Computed values

Compound & Symmetry & Case & Functional & Remark & Result \\
\hline
o-HfO$_2$ & Pca2$_1$ & defect pair of a missing O atom and a Sc-on-Hf substitution, minimum-energy configuration at every charge state & hybrid DFT (HSE06) & not checked against measurements & relaxation volume in charge state 0 -0.7 Å^3 \\
GaN & - & defect pair of a Ga interstitial and an As-on-N substitution, minimum-energy configuration at every charge state & hybrid DFT (HSE06) & not checked against measurements & P$_{min}$ (q = +1, E$_F$ at VBM), lowest principal value of the elastic dipole tensor P$_{ij}$ (P > 0 for expansion) 40.0 eV; middle eigenvalue of the elastic dipole tensor, charge state +1, E$_F$ at the valence band maximum (positive for lattice expansion) 42.3 eV; largest eigenvalue of the defect force-dipole tensor at charge +1, with the Fermi level at the valence band edge (positive when the defect expands the lattice) 58.8 eV \\
hydroxylated α-cristobalite SiO$_2$(101) (single silanols, 4.9 OH/nm²) & - & band of the O-H stretch of OH bonded to Hf and Si (one mode per cell) at the reacting site before the step Hf-O-H* + Hf(NMe2)4 → Hf-O-Hf(NMe2)3* + HNMe2 (earlier: HfCl4 binds at O-H and loses Cl as HCl, then H2O replaces the grafted group's Cl with OH, releasing HCl (three times)), 1.6 nm² supercell & r²SCAN+rVV10 & - & average length of the stretching bonds 0.969 Å; bond-projected interatomic force constant in Cartesian coordinates 46.2 eV/Å² \\
bare Mo(110) & - & S atom (bonded to 4 Mo of the surface) of reacted SO2 (split into 2 × O (on Mo) and S (on Mo)), coverage 0.89 per nm² & r²SCAN ΔSCF on r²SCAN+rVV10 geometries & not checked against measurements; other products may be lower & XPS chemical shift of S 2p3/2 vs. S bonded to 2 O in SO$_2$(g) (adsorbate-free surface work function added) -8.61 eV; initial-state S 2p3/2 binding energy shift (vs. S bound to 2 O in gaseous SO$_2$, work function of the adsorbate-free surface added) -3.82 eV; final-state (FS) term of the S 2p3/2 CLS (ref. S bound to 2 O in SO$_2$ gas, adsorbate-free surface WF added) -4.79 eV \\
a bilayer of α-In2Se3-type In2S3 (fourfold side down) on α-In2Se3-type In2S3 (fourfold side up) sliding from AcBbA BcCaB to AcBbA CaAbC stacking & - & under a vertical pressure of 4 GPa, sites lettered from the bottom, anions in capitals & r²SCAN+rVV10 & not checked against measurements; a layer's own planes slip at some shifts, so it may keep its form only by symmetry & lattice constant (fixed at the monolayer value) 3.868 Å; change in electrostatic potential difference across the slab (vacuum above minus vacuum below) -72.1 mV; reversible 2D polarisation P$_⊥$ (half the absolute change in perpendicular dipole moment per unit area) 0.319 pC/m \\
amorphous Ga-Zn-O with Ga:Zn = 2:1 & - & H that isn't a hydroxyl's at an O vacancy holding one H (charge 0; with one electron trapped on metals) & HSE06 on r²SCAN geometries & not checked against measurements; a learned potential made the glass; such forms are almost never the stable ones; some sites may ionize in a larger cell; some sites aren't minima in HSE06 & isotropic ¹H hyperfine constant averaged over the 14 sites coordinated by 1 Ga and 1 Zn 49 MHz \\
CO adsorption complex on clean Ru(10-10) & - & coverage 1.09 × 10¹⁴ cm⁻², molecular state & vdW-DF2 & the same calculation in r2SCAN+rVV10 missed its lab check & adsorption energy (negative if bound) -1.69 eV \\
a single Sb adatom on monolayer 1T-SnS2 & - & unreacted with the surface & rev-vdW-DF2 & the same calculation in r2SCAN+rVV10 missed its lab check & energy required to remove the adatom from the surface to vacuum as a free atom 1.50 eV \\
TiN & Fm-3m & (100) cleavage through a layer of substitutional Ni on Ti sites, Ni at 2.79 atoms per nm² = 1 per 4 primitive cells of the plane, no net charge, fracture between atomic planes spaced 2.12 Å, Ti+N-terminated on both sides & r²SCAN+rVV10 on r²SCAN geometries & not checked against measurements & change in relaxed cleavage energy per nickel atom (energy of segregation from the crystal to the cleaved surface, negative means embrittlement) -0.33 eV; relative change in relaxed cleavage energy compared with the pristine crystal -4.1 %; relaxed W$_{sep}$ (total for the two surfaces) 3.43 J m⁻² \\
amorphous indium gallium zinc oxide with an atomic ratio of In:Ga:Zn = 1:4:1 & - & O atom (bonded to 2 Ga and 1 Zn; 3.50 Å from the defect) at an O vacancy holding one H (charge -1; as H on metal; the missing O was bonded to 3 Ga and 1 Zn; nearest metals Ga at 1.5 Å, Ga at 1.8 Å, Zn at 2.2 Å, Ga at 2.4 Å and Zn at 3.4 Å) & HSE06 on r²SCAN geometries & such values missed their lab check; a learned potential made the glass; it may ionize in a larger cell; metals trap two of the electrons, and in HSE06 such forms are almost never as stable as charge +1 & ¹⁷O quadrupole coupling C_Q (eQV_zz/h) -5.21 MHz \\
a-BN (sp²) & - & reaction B-N + HBr → B-Br + H-N of one molecule with one B-N bond, mean from a sample of 2 typical bonds & PBE0-D3(BJ) on r²SCAN+rVV10 geometries & barely checked against measurements; the glass is a bond-switching model; probably about 0.2 eV too low, to judge by coupled cluster on molecules; many such bonds gave no path; the molecule may have easier ways to react & E$_{TS}$ (vs. free gas + empty glass) 2.51 eV; reaction barrier measured from the molecule's most stable state beside the bond 2.35 eV \\
reaction N$_2$H$_4$* → 2 NH$_2$* on Ir(211) precovered with 1.6 (EtCp) per nm² & - & 1.82 nm² surface supercell & rev-vdW-DF2 & this method missed its lab check on clean surfaces' barriers & forward barrier E$_a$,fwd, referenced to the adsorbed reactant 0.18 eV; reverse activation barrier from the separately adsorbed products 2.66 eV \\
β-Si3N4 & P63/m & Os on Si's site, charge +1, spin 1/2, about Cs symmetry, nucleus: Os with 4 N at 1.84 to 1.96 Å, part of the defect and with the most spin & PBEsol on HSE06 geometries & transition-metal guests' couplings missed their lab check; the orbital term is left out, and may be large; the isotropic part lacks core polarization & ¹⁸⁹Os hyperfine anisotropy (A$_∥$ − A$_{iso}$)/2 -68.5 MHz \\
TiZrPb$_2$O$_6$ & R3m & Ru-on-Ti substitution & hybrid DFT (HSE06) & less sure for a partly filled d or f shell; a charge may not be stable; the host's gap is unsure & (+3/+2) level relative to the valence band maximum 0.04 eV; (+2/+1) level relative to the valence band maximum 0.15 eV \\
transition state for diffusion of F into the Si/Ti-terminated C54-TiSi2(131) surface & - & axes a < b < c, the most weakly bound atom of an adsorbed layer of 9.5 F atoms/nm² (7 per cell), with the others left on the surface, between its most stable site on the surface and that up to 2.15 Å deep & rev-vdW-DF2 & the saddle leads to a state with another adatom moved & F z-coordinate relative to the top atoms of the clean slab (positive towards vacuum) -1.42 Å; d$_{min}$(F–Si) 1.82 Å; d$_{min}$(F–Ti) 2.08 Å; distance d_F–F to the nearest neighbouring F of the overlayer 3.81 Å; Bader net atomic charge Q(F) -0.94 e \\
Ga on the As sublattice near the interface of an In$_{0.5}$Ga$_{0.5}$As film pseudomorphic to InP(001) & - & 1.0 Å into In$_{0.5}$Ga$_{0.5}$As from interface 1, local environment 1 Ga + 3 In & hybrid DFT (HSE06) & one site in one model; this method missed its lab check & one third of the trace of the 69Ga hyperfine tensor A, atom with the most spin, charge state +1 -42.7 MHz \\